Crystal & Symmetry & Functional & Result \\
\hline
YbCa2SbBr3 & P4/mmm & r2SCAN+rVV10 & size of the Sb NMR quadrupolar coupling C_Q 1.64 MHz; max. NQR freq. (Sb) 0.491 MHz \\
InCuMg2 & I4/mmm & r2SCAN & size of the Cu NMR quadrupolar coupling C_Q 4.99 MHz; max. NQR freq. (Cu) 2.49 MHz; main component V_zz of the EFG tensor at In -2.01 ×10²¹ V/m²; η_Q(In) 0.00; size of the In NMR quadrupolar coupling C_Q 37.5 MHz; max. NQR freq. (In) 6.25 MHz \\
ThCu2K2Se4 & C2/m & r2SCAN+rVV10 & size of the Cu NMR quadrupolar coupling C_Q 7.92 MHz; max. NQR freq. (Cu) 4.09 MHz; main component V_zz of the EFG tensor at Th 9.12 ×10²¹ V/m²; η_Q(Th) 0.31; size of the Th NMR quadrupolar coupling C_Q 685 MHz; max. NQR freq. (Th) 202 MHz \\
Zn3Mg3La & P6_3/m & r2SCAN & size of the Mg NMR quadrupolar coupling C_Q 2.80 MHz; max. NQR freq. (Mg) 0.795 MHz; main component V_zz of the EFG tensor at Zn 4.63 ×10²¹ V/m²; η_Q(Zn) 0.24; size of the Zn NMR quadrupolar coupling C_Q 13.7 MHz; max. NQR freq. (Zn) 4.06 MHz \\
C18H14BrN3O2S & P-1 & r2SCAN+rVV10 & size of the Br NMR quadrupolar coupling C_Q 536 MHz; max. NQR freq. (Br) 268 MHz \\
Ni5Cu2Sb & I4/mmm & r2SCAN & size of the Sb NMR quadrupolar coupling C_Q 19.0 MHz; max. NQR freq. (Sb) 5.71 MHz \\
Chevrel phase Mo6InSe8 & - & r2SCAN & size of the Mo NMR quadrupolar coupling C_Q 1.27 MHz; max. NQR freq. (Mo) 0.351 MHz \\
ScInS3 & Cmc21 & r2SCAN+rVV10 & size of the In NMR quadrupolar coupling C_Q 191 MHz; max. NQR freq. (In) 31.3 MHz \\